Within r²SCAN, Ca6 O8 Zr1 [No. 36] is found to have a density of 3.68 g/cc, an energy relative to competing phases of 68 meV atom⁻¹ and a cohesive energy of 6.01 eV per atom. PrRhTe [F-43m] was studied in r²SCANh, where its density equals 8.32 g/cc and its energy relative to competing phases equals -58 meV atom⁻¹. Within r²SCAN, EuCo5P3 [Cmcm] is found to have a density of 7.77 g/cc, an energy relative to competing phases of 2 meV atom⁻¹, a cohesive energy of 4.65 eV per atom and a DOS(EF) of 0.49 per eV per atom. Within r²SCAN+rVV10, Cs2InBTe5 [P-1] is found to have a density of 4.86 g/cc, an energy relative to competing phases of 79 meV atom⁻¹ and a cohesive energy of 3.16 eV per atom. Within r²SCAN+rVV10, Cd1 Hf1 O8 Rb4 Y2 [No. 149] is found to have a density of 6.03 g/cc, an energy relative to competing phases of 10 meV atom⁻¹ and a cohesive energy of 5.37 eV per atom. Cd1 Cl1 H1 O1 [No. 164] was studied in r²SCAN, where its density equals 4.33 g/cc, its energy relative to competing phases equals 68 meV atom⁻¹ and its cohesive energy equals 3.10 eV per atom. Within r²SCAN, O4 Rh2 Tl1 [No. 11] is found to have a density of 7.56 g/cc, an energy relative to competing phases of 13 meV atom⁻¹, a cohesive energy of 4.37 eV per atom and a DOS(EF) of 0.43 per eV per atom. Within r²SCAN, Ca2 K1 Os6 Si6 Y2 [No. 139] is found to have a density of 7.48 g/cc, a cohesive energy of 5.91 eV per atom and a DOS(EF) of 0.478 per eV per atom. Within r²SCAN, As2 S9 Ti8 [No. 12] is found to have a density of 3.73 g/cc, an energy relative to competing phases of 60 meV atom⁻¹, a cohesive energy of 5.13 eV per atom and a DOS(EF) of 0.47 per eV per atom. I2 Nb1 Te2 [No. 12] was studied in optB86b-vdW, where its density equals 6.14 g/cc and its energy relative to competing phases equals 28 meV atom⁻¹. Within r²SCAN+rVV10, Hg1 Na2 Po2 Sr2 Te1 [No. 166] is found to have a density of 6.04 g/cc, an energy relative to competing phases of 60 meV atom⁻¹ and a cohesive energy of 3.03 eV per atom. Cs1 S6 Se12 Sn9 [No. 164] was studied in r²SCAN+rVV10, where its density equals 4.22 g/cc, its energy relative to competing phases equals 31 meV atom⁻¹, its cohesive energy equals 3.47 eV per atom and its DOS(EF) equals 0.24 per eV per atom. Within r²SCAN, Lu2 O7 Si2 [No. 227] is found to have a density of 7.96 g/cc, an energy relative to competing phases of 127 meV atom⁻¹ and a cohesive energy of 6.76 eV per atom. Measurements on Lu2 O7 Si2 (type C (monoclinic), C2/m) find a density of 6.1 g/cm³ (powder, X-ray density). Ir4BeB2P [I4/mcm] was studied in PBEsol, where its density equals 15.38 g/cc, its energy relative to competing phases equals 230 meV atom⁻¹ and its DOS(EF) equals 0.35 per eV per atom. Within PBEsol, N1 Sc4 Si2 [No. 55] is found to have a density of 3.40 g/cc, an energy relative to competing phases of 238 meV atom⁻¹ and a DOS(EF) of 0.80 per eV per atom. O3 Sn2 Sr1 [No. 54] was studied in r²SCAN+rVV10, where its density equals 4.59 g/cc, its energy relative to competing phases equals 133 meV atom⁻¹ and its cohesive energy equals 4.87 eV per atom.